Computed values

rVV10 run on Re2STe3 (P-1), 2D form, 2 monolayers finished: electron affinity (EA) = 4.19 eV
TASK run on MgSc2HfO6 (R3), niobium substitutional on hafnium, 1-in-4 replacement finished: total spin moment ms of the cell = 1 μ_B, largest atomic spin magnetic moment = 0.687 μ_B
rev-vdW-DF2 run on CaRh2GeP (I4mm) finished: N(E) within ~0.4 eV of EF = 0.503 states/eV per atom
HSE06 run on yttrium(III) selenide (R-3c), (10-11)-oriented surface, 5.9 Å thick film finished: electron affinity (EA) = 3.42 eV
LAK run on Pt5Ag3 (Cmmm), Li substituting for Ag (next to 2 Ag and 10 Pt), 16.7% Li finished: N(E) within ~0.4 eV of EF = 0.731 states/eV per atom
HSE06 run on Nb4InC2Bi (P-6m2), (11-20)-oriented surface, 8.1 Å thick film finished: vacuum work function = 3.90 eV
PBEsol run on MoCo2 (P63/mmc), (10-10)-oriented surface, 4.0 Å thick film finished: nearest-neighbor distance averaged over all atoms = 2.308 Å, slab thickness between the outermost nuclei = 2.728 Å, shortest interatomic distance d_min = 2.261 Å
r2SCAN run on Cd8SeTe7 (Pmm2) finished: ΔHf = -0.58 eV/atom